crystal, symmetry, system, method, remark, specific surface energy [J/m²], measured
thortveitite-type cadmium diarsenate, -, "(110) face, 16.4 Å thick film", LDA, doubtful: it includes the strain energy of another functional's geometry, 0.7, -
RuNiSi2, P21, "(001) surface, 13.7 Å film", PBE, doubtful: it includes the strain energy of another functional's geometry, 1.8, -
Al2O7Si2, C2/c, "(001) face, 4.4 Å thick film", rigid-ion Morse (force field), -, 2.3, -
osbornite (titanium mononitride), -, "(001) face, 4.2 Å thick film", PET-OMat-S (machine-learned potential), -, 1.2, -
Nb, Im-3m, "(001) surface, 11.4 Å film", WC, doubtful: it includes the strain energy of another functional's geometry, 2.7, "Nb (Im-3m): mean surface energy = 2.1 J/m² (high temperature, printed temperature unit doubtful)"
NaY2ScS4, C2/m, "(010) surface, 7.7 Å film", PET-OMat-S (machine-learned potential), -, 0.9, -
CGe2Si5, I-4, "(100) face, 7.9 Å thick film", PBEsol, doubtful: it includes the strain energy of another functional's geometry, 1.5, -
NiAs-type MnSb, P63/mmc, "(11-20) surface, 6.1 Å film", PBE, -, 1.0, -
YIrCoSi2, I-4m2, "(100) surface, 6.0 Å film", PET-OMat-S (machine-learned potential), -, 2.0, -
AlIn2NP2, P3m1, "(11-20) face, 5.8 Å thick film", PBEsol, -, 0.8, -
MoNb, Cmmm, "(010) face, 6.9 Å thick film", AM05, doubtful: it includes the strain energy of another functional's geometry, 3.0, -
MgTaNbO6, P-421m, "(101) surface, 8.4 Å film", r2SCAN, -, 1.3, -
AlInN2, P3m1, "(11-20) face, 10.0 Å thick film", PBE+D3, doubtful: it includes the strain energy of another functional's geometry, 1.5, -
Ag2CuSb, Pmn21, "(010) surface, 10.3 Å film", PBE+D3(BJ), doubtful: it includes the strain energy of another functional's geometry, 0.9, -
MnP-type nickel monogermanide, -, "(001) face, 11.5 Å thick film", revPBE, doubtful: it includes the strain energy of another functional's geometry, 1.3, -
NiPtSi2, Pmn21, "(100) face, 5.3 Å thick film", PET-OMat-S (machine-learned potential), -, 1.5, -